Computed values

Calculations on tetragonal CaTa2O6 (P4/mmm) with WC yield a computed E_g^dir of 2.725 eV.
Calculations on orthorhombic RuNi5 (Amm2) (+1.2% (010) biaxial strain) with r2SCAN meta-GGA yield a net spin moment of 0.79 μB/atom.
Calculations on triclinic C6H4ClAs3 (P-1) with r²SCAN+D3(BJ) (remark: doubtful) yield a conduction-band effective mass of 0.78 m_e.
Experiment gives HgTe (zincblende, F-43m) at ambient pressure a band gap of 0.0 eV (298 K, zero-gap, direct). With HISS, we obtain for HgTe (P63/mmc) (at 2 GPa) (remark: doubtful: it relaxed to a cell whose proportions differ from the given one's by over 8%) a computed bandgap energy of 0.00 eV.
Calculations on tetragonal CuAgHgSnTe4 (I-4) (+1.5% (001) biaxial strain) with BEEF-vdW yield an atomic volume of 34.7 Å3/atom.
Calculations on rhombohedral FeMn2TiO6 (R3) with r2SCAN meta-GGA yield a computed bandgap energy of 0.00 eV.
With HSEsol, we obtain for TlIF6 (R-3m) a computed bandgap energy of 4.76 eV.
With r²SCAN+D3(BJ), we obtain for InNbS3 (P21/m) (+1% biaxial strain in the (100) plane) an a of 7.704 Å, a length of lattice vector b of 3.386 Å, a unit-cell edge length c of 8.187 Å, a density of 5.086 g/cc, a mean distance to the closest neighbouring atom of 2.621 Å and a shortest Nb–X distance (X in the first shell) of 2.534 Å.
With DFT (PBEsol), we obtain for WNi2 (C2/m) a lowest optical-branch frequency at the BZ center (negative for an imaginary mode) of 136.5 1/cm.
Calculations on rhodochrosite (MnCO3) (uniaxial ε_[0001] = +2%, ε_⊥ = 0) with r2SCAN meta-GGA yield a conduction-band effective mass of 1.43 m_e.
Calculations on Ag2CuInS4 (Aem2) with DFT (PBEsol) yield a formation energy of -0.22 eV atom⁻¹.
Calculations on rhombohedral CuIn4MnSe8 (R3m) with r2SCAN meta-GGA yield a DOS within ~0.4 eV of E_F of 0.190 states/eV per atom, an electron spin polarization in an energy window around E_F of 75.90 % and a maximum atom-resolved spin moment of 4.206 Bohr magnetons.